{"compound": "diantimony tritelluride", "system": "Sb recoil, quintuple-layer tetradymite, 6 bonded Te, 140 atoms at 0 K with the r2SCAN+rVV10 lattice, PKA direction roughly 3° from [11-20], 43° from pointing at a bonded neighbour, its line passing 0.2 Å from the Sb atom 4.3 Å ahead", "method": "r2SCAN molecular dynamics", "farthest excursion of the struck atom (after a recoil of 6.91 eV) [Å]": 2.22, "farthest excursion of the struck atom (after a recoil of 7.57 eV) [Å]": 2.70, "farthest excursion of the struck atom (after a recoil of 8.29 eV) [Å]": 2.72}
{"compound": "bare Si0.5Ge0.5(100) slab with surface dimers buckled in a p(2 × 2) pattern", "system": "Ru atom (in O3Ru; bonded to 3 O, and to Si and 2 Ge of the surface) of reacted RuO4 (split into ORu (on Ge and Si), 2 × O (on Ge and Si) and O (on Si)), adsorbed at an areal density of 0.82/nm²", "method": "r2SCAN ΔSCF on r2SCAN+rVV10 geometries", "remark": "its lab check passed, but had no case like this; one random arrangement of the alloy; its calibration, in a metal, may not carry over; other products may be lower; less sure for a transition metal in a compound", "core-level Ru 3d5/2 binding energy (from the vacuum level of the adsorbate-free surface, calibrated to one measured line) [eV]": 284.61}